Computed values

* Cu2GeTe3 in Imm2, Cd substituting for Cu, 25% Cd: r2SCAN+D3(BJ)-ATM+SOC density of states N(E) averaged over approximately EF ± 0.4 eV 0.187 states/eV per atom
* LaYNiCu in F-43m, #216, (110) slab, slab thickness = 7.3 Å: r²SCAN calculated band gap 0.00 eV
* InGa₂P₃ in P2, #3, neutral interstitial O atom (Oᵢ), 24-atom simulation cell: r²SCAN maximum atomic displacement in the host lattice 0.480 angstrom
* Co₇Ge₂Si₂ in P-6m2, #187, neutral interstitial Ge (Geᵢ), 33-atom simulation cell: r²SCAN density of states N(E) averaged over approximately EF ± 0.4 eV 0.611 states/eV per atom, spin polarization P close to the Fermi level -31.22 %, max. atomic spin moment ms 1.590 μ_B
* MgZn₆S₇ in R3m, #160, neutral vacant Zn site (VZn) (site 4 of 6), 42-atom simulation cell: PBEsol (remark: doubtful) total spin magnetic moment of the cell 0.244 μ_B, max. atomic spin moment ms 0.042 μ_B
* Pd5Pt3Zn3 in Cm: r²SCAN formation energy from the elements -0.35 eV atom⁻¹
* La₃Cu₂Zn₇ in C2/m, #12: MACE-MPA-0 (machine-learned potential) formation energy from the elements -0.30 eV atom⁻¹
* MnFe7 in Cmmm, (100) surface, 4.2 Å film: MEAM (force field) specific surface energy 2.40 J m⁻²